formula; space group; case; functional; remark; result
ordered Rb0.5Na0.5MgBi; P4mm, #99; -; DFT (PBEsol); -; "lowest zone-center optical phonon frequency (negative if imaginary) 50.83 1/cm; mean κ_lat (T = 300 K) 1.284 W m⁻¹ K⁻¹; lattice thermal conductivity perpendicular to the c axis at 300 K 1.748 W m⁻¹ K⁻¹; κph ∥ c at 300 K 0.356 W m⁻¹ K⁻¹; mean κ_lat of the monoisotopic crystal at T = 300 K 1.297 W m⁻¹ K⁻¹"
Rb2LiRhBr6; P-3m1; -; AM05; doubtful; harmonic mean of the directional hole effective masses 2.528 m0
F; C2/m; at 3 GPa; HSE06+D3; -; calculated E_gap 5.7 eV
YAsTe; P4/nmm, #129; -; AM05; -; D(E) averaged from about 0.2 eV below to about 0.2 eV above EF 0.344 states/eV per atom
LiMg2AlO4; I-42m; -; DFT (PBEsol); -; electron effective mass 0.39 m0
ordered BeCd0.5Zn0.5Te2; P3m1, #156; -; MACE-MPA-0 (machine-learned potential); -; atomic volume 28 Å^3/atom
ordered AlP0.4Sb0.4As0.2; P1, #1; -; r2SCAN meta-GGA; -; "relative permittivity εr (electronic contribution, averaged over directions) 8.917; mean long-wavelength refractive index 2.986"
AuNbTa; P4/nmm, #129; -; r2SCAN meta-GGA; -; "basal-plane ρe-ph at 300 K 21.44 μΩ cm; phonon-induced electrical resistivity in the c direction at 300 K 26.41 μΩ cm; λe-ph 0.499; electron mean free path at 300 K 5.830 nm"
Zn4GeSe5; I4; -; HSE06 hybrid DFT; -; calculated Eg^dir 1.815 eV
stannite ZnCu2SiTe4; I-42m, #121; -; r²SCANh; -; atomic volume 27 Å^3/atom
β-tungsten monoboride; Cmcm, #63; uniaxial strain ε = -1.2% along [010]; DFT-LDA; -; "D(E) averaged from about 0.2 eV below to about 0.2 eV above EF 0.394 states/eV per atom; average electron speed at the Fermi level 6.694 10⁵ m/s"
AlHg3La; I4mm, #107; biaxially strained by +1% in the (001) plane; HSE06 hybrid DFT; -; calculated E_gap 0.0 eV
TiCo3Zn2; P4/mmm; -; HSE06 hybrid DFT; -; atomic volume 12 Å^3/atom
Ni2RuY3; P4/mmm, #123; -; r²SCAN+rVV10; -; calculated E_gap 0.0 eV
Cu3K3Sb2; R-3m, #166; -; DFT (PBEsol); -; "density ρ 4.216 g/cm3; mean nearest-neighbour distance 2.901 Å; lattice constant a 5.905 Å; lattice parameter c 21.58 Å; mean bond length between the Sb site and its 3 nearest neighbours 2.512 Å"
Cd2ZrN2; P-3m1; -; PET-OMAD-S (machine-learned potential); -; ΔEf -0.6 eV per atom
VAgLiKTe4; I-4, #82; -; DFT (PBEsol); without LO-TO splitting; highest phonon wavenumber at q = 0 (without LO–TO splitting) 294 1/cm
SnSe2O6; P2_1/c, #14; -; r2SCAN meta-GGA; -; calculated Eg^dir 4.285 eV
In2Ga2As3P; R3m; -; r2SCAN meta-GGA; -; "density ρ 5.130 g/cm3; mean nearest-neighbour distance 2.469 Å; lattice constant a 4.122 Å; lattice parameter c 41.23 Å; mean nearest-neighbour distance of P 2.315 Å; mean nearest-neighbour distance of As 2.407 Å"
Rb2TlCO3F; P21/m; -; HSE06 hybrid DFT; -; "density ρ 4.750 g/cm3; mean nearest-neighbour distance 1.985 Å; lattice constant a 7.520 Å; lattice parameter b 6.229 Å; lattice parameter c 7.595 Å; β angle of the conventional unit cell 116.8 degrees"
Ca3STe2; I4/mmm; -; rev-vdW-DF2; -; calculated Eg^dir 1.668 eV
WTi4C4; I4/m, #87; -; PBEsol+DMFT; -; "largest local d moment surviving at long times in the paramagnet 0.059 Bohr magnetons; largest instantaneous d-shell moment m_inst 1.516 Bohr magnetons; mass enhancement factor 1.057"
MgCaCs2As2; P-4m2, #115; -; r2SCAN meta-GGA; without LO-TO splitting; highest phonon wavenumber at q = 0 (without LO–TO splitting) 245 1/cm
Mo2W; P4/mmm, #123; at the lattice parameters of TaMo2; vdW-DF-C09; -; D(E) averaged from about 0.2 eV below to about 0.2 eV above EF 0.554 states/eV per atom
lutetium orthotantalate; Cmc2_1, #36; -; r2SCAN meta-GGA; -; harmonic mean of the directional hole effective masses 1.861 m0
TiCo2Ge; Fm-3m; -; WC; -; "D(E) averaged from about 0.2 eV below to about 0.2 eV above EF 0.352 states/eV per atom; average electron speed at the Fermi level 2.843 10⁵ m/s; near-EF spin polarization 47.17 %; largest local spin magnetic moment μ_spin 1.017 Bohr magnetons"
BiGa4Sb3; I4mm, #107; -; rVV10; -; atomic volume 27 Å^3/atom
BaPb2SrO4; Cmmm; -; MACE-MPA-0 (machine-learned potential); -; atomic volume 19 Å^3/atom
Sn3Au2Sc3; P-62m, #189; -; DFT (PBEsol); -; bulk modulus K 92 GPa
PdNi5Ti2; I4/mmm, #139; -; EAM (force field); -; "transverse sound velocity vt of the polycrystalline aggregate 2.311 km s⁻¹; Debye characteristic temperature from elastic data 328.4 K"
GaCa2IO6; R3, #146; -; r2SCAN meta-GGA; -; lowest zone-center optical phonon frequency (negative if imaginary) 98.88 1/cm
In2B4As3Sb3; P3m1, #156; -; r²SCAN+SOC; -; atomic volume 21 Å^3/atom